formula, functional, remark, result
elementary step *SiCl → *Cl + *Si on Rh(111), r2SCAN+rVV10//rev-vdW-DF2, not checked against measurements; the slab's lower magnetic state isn't used, reaction energy with each species adsorbed separately -0.01 eV
gas-phase dissociation TiCpBr2 → TiBr2 + Cp, r2SCAN-D4//ωB97X-D3(BJ), not checked against measurements, "bond strength (BDE, 0 K) 4.02 eV"